Calculated properties

| crystal | system | method | remark | result |
|---|---|---|---|---|
| amorphous In-Ga-Zn-O (In:Ga:Zn = 3:1:2) | H atom (neighbours Zn at 1.80 Å (which has 5 O), In at 1.90 Å (4 O); nearest O at 2.68 and 2.69 Å) at an O vacancy holding one H (charge +1; as H on metal; the missing O was bonded to 2 In and 2 Zn; nearest metals Zn at 1.8 Å, In at 2.1 Å, In at 2.5 Å, Zn at 2.6 Å and In at 3.1 Å) | LAK on r2SCAN geometries | such values missed their lab check, which had only other elements; a learned potential made the glass | ²H quadrupolar coupling constant (C_Q) 0.063 MHz; ηQ 0.09 |
| O vacancy near the amorphous Al2O3/amorphous InGaZn4O7 interface | depth in a-InGaZn4O7 = 1.0 Å, relative to interface 1 | HISS | one site in one model; one charge is only metastable; the glass itself may hold the carrier; a lower structure may be missing; the same calculation in HSE06 missed its lab check | (+2/+1) charge transition level above the VBM of amorphous InGaZn4O7 3.76 eV |